| Crystal | System | Theory | Remark | ΔE<sub>ads</sub> (negative means binding) [eV] |
|---|---|---|---|---|
| AlMe3 adsorbed on α-cristobalite SiO2(101) with 4.9 F per nm² | coverage 0.61 per nm², intact | r2SCAN+rVV10 | not checked against measurements; counts from the monomer, though the vapour can be largely dimers | -0.53 |